DFT results

When HfV3Si4 (#6) is calculated with PET-OMat-S (machine-learned potential), the mean atomic volume is 14.2 Å³/atom.
We ran DFT-LDA on TiSn3S4Se4 (#12) (+1% equibiaxial strain in (010)) and found that its mean atomic volume is 23.5 Å³/atom.
We ran GGA-PBEsol on Mg2AgSn2 (#141) (+0.75% equibiaxial strain in (100)) and found that its mean atomic volume is 23.3 Å³/atom.
We ran GGA-PBEsol on Pb2ZrNbO6 (#99) and found that its mean atomic volume is 14.0 Å³/atom.